{"compound": "Nb7B4C4", "space_group": "Immm", "system": "(011) surface, ending in B over B and Nb", "method": "r²SCAN", "isotropic surface stress f (tensile positive) [N/m]": 1.3}
{"compound": "wurtzite ZnO", "space_group": "P63mc", "system": "N on O's site next to Na on Zn's site", "method": "HSE", "remark": "N_O–Na_Zn(+4) may not be converged", "total magnetization for charge state q = +4 [Bohr magnetons]": 0}
{"compound": "ordered Mg0.5Cd0.5SnAs2", "space_group": "I-4", "system": "In-for-Cd substitution", "method": "HSE", "remark": "further charges may be stable", "(+/0) charge transition level above the VBM [eV]": 0.84, "(+/0) charge transition level below the CBM [eV]": 0.00}
{"compound": "rock-salt GaTe", "space_group": "Fm-3m", "system": "(110) surface, ending in GaTe over GaTe", "method": "r²SCAN", "vertical relaxation of surface tellurium (negative towards the centre of the slab) [Å]": 0.39}
{"compound": "GdNbO4", "space_group": "C2/c", "system": "(11-1) surface, ending in O over Gd", "method": "r²SCAN", "vertical relaxation of surface oxygen (negative towards the centre of the slab) [Å]": 0.07}
{"compound": "Mn(SeO3)2", "space_group": "P2_1/c", "system": "(001) surface, terminated by O over Se, from the bulk band edges", "method": "r2SCAN+U", "ionization energy [eV]": 8.30}
{"compound": "CrTiTaO6", "space_group": "P4_2nm", "system": "(100) surface, terminated by 3 O over CrTiTa", "method": "r2SCAN+U", "m_loc of the uppermost Cr sites [Bohr magnetons]": 2.36}
{"compound": "Bi3RhO7", "space_group": "C222_1", "system": "(110) surface, terminated by 3 O over Bi2Rh2 and, on the other side, terminated by 2 O over 2 O and 2 Bi", "method": "r²SCAN", "average surface energy of the two slab faces [J/m2]": 0.66, "isotropic part of the mean tensile surface stress [N/m]": 0.8}
{"compound": "Fe7Al12", "space_group": "P-1", "system": "(10-1) surface, terminated by Al over Al, FeAl2, Al, Fe5Al2, Al, FeAl2, Al, Al, Al and FeAl3", "method": "r²SCAN", "specific surface energy [J/m2]": 1.74}
{"compound": "Er3CuSnS7", "space_group": "P6_3", "system": "Sb-for-Sn substitution, in the growth that favours it most", "method": "r2SCAN with HSE06 band edges", "defect formation energy at the valence band maximum (q = +1) [eV]": -0.27, "defect formation energy at the valence band maximum (q = 0) [eV]": 0.97, "defect formation energy at the valence band maximum (q = -1) [eV]": 2.35}
{"compound": "AgCuAl2S4", "space_group": "I-42m", "system": "(103) surface, terminated by a half layer of Ag over S, from the bulk band edges", "method": "HSE", "ionization energy [eV]": 6.02}
{"compound": "In2TiO5", "space_group": "Pnma", "system": "In-on-Ti antisite, in the growth that favours it most", "method": "r2SCAN with HSE06 band edges", "defect formation energy at the valence band maximum (q = +2) [eV]": 1.36, "defect formation energy at the valence band maximum (q = 0) [eV]": 2.84, "defect formation energy at the valence band maximum (q = -1) [eV]": 3.90}